AlB4P4Sb [Imm2, orthorhombic] by r²SCAN → density of states within about 0.2 eV of the Fermi level 0.022 states/eV per atom